Co₄NiRh [#174] was studied in r²SCAN, where its elastic shear modulus equals 95 GPa and its E equals 252 GPa. Within r²SCAN, ThFe₂Ge₂ [#139] is found to have a wavenumber of the lowest optical phonon at the Γ point of 92 cm^-1 and a highest zone-centre vibrational wavenumber excluding the longitudinal-optical (LO) shift of 258 cm^-1. Fe₅Si [#164] was studied in r²SCAN, where its maximum local magnetic moment equals 2.73 μ_B, its magnetisation μ0M equals 2.12 T, its magnitude of the spin polarization at the Fermi level equals 48 % and its energetic preference for ferromagnetism over the lowest-lying alternative ordering equals 52 meV per magnetic atom. Within r2SCAN+rVV10, FeGeS₂ [#11] is found to have a maximum local magnetic moment of 3.03 μ_B, a magnetisation μ0M of 0.00 T and an energetic preference for ferromagnetism over the lowest-lying alternative ordering of -216 meV per magnetic atom. Within r²SCAN, the TlNi₂Te₂(103) surface [#139] is found to have a surface energy σ of 0.26 J/m2. Within r²SCAN, C15 YFe₂ [#227] is found to have a magnetization μ_0M (r2SCAN) of 0.86 T. Within HSE, Cs4Ag2Ca2F11 [P4mm] is found to have a theoretical energy gap of 1.90 eV. Mn₄NH₃ [#221] (double counting: fixed, bands: pbesol, kelvin: 600) was studied in PBEsol+DMFT at 600 K with a fixed double counting, where its share of the density of states projected onto magnetic ions at the poorer gap edge in dynamical mean-field theory (0 if there is no gap or a wide band sets it) equals 0.00 % and its site-averaged persistent magnetic moment μ_Mn in DMFT equals 2.66 μ_B.